First-principles data

r2SCAN+rVV10, from the Fermi surface gives La3ZrSb5 (space group P63/mcm, no. 193) a mean plasma frequency of 3.04 eV. r²SCAN gives BaRu2P2 (space group I4/mmm) a mean atomic volume of 19.9 Å3/atom.